DFT results

Formula; Method; Remark; Result
Cu2O, doped with 10^16 cm⁻³ Na, grown at 640 °C with anion share 0.8; our DFT code (r2SCAN); -; "acceptor binding energy 0.145 eV; base-10 logarithm of the compensating charge per cubic centimeter 14.12"
cubic GaN, doped with 10^15 cm⁻³ Mg, grown at 1000 °C with anion share 1 and 10^0 bar of hydrogen, annealed at 1000 °C; VASP (PBEsol); hydrogen from H2 or its compound with the anion, whichever gives it the lower chemical potential; acceptor binding energy 0.127 eV
(Ga, As)-codoped Ge (N_Ga = 10^20.5 cm⁻³, N_As = 10^20.1 cm⁻³, T_growth = 900 °C); VASP (PBEsol); -; "acceptor binding energy 0.00790 eV; log₁₀ of the solubility C_sol in cm⁻³ 21.01"
CuGaSe2 doped to 10^19 cm⁻³ with beryllium and prepared at a growth temperature of 530 °C, a copper share of 1 and an anion share of 1; our DFT code (r2SCAN); -; acceptor binding energy 0.0408 eV